DFT results

formula & case & functional & Cl–O distance [Å] & Cl–F distance [Å] & angle subtended at Cl by F and O [degrees] \\
\hline
gaseous ClOF⁻ & doublet, anion of: fluorooxochlorine & ωB97X-D3(BJ) & 1.605 & 2.141 & 180 \\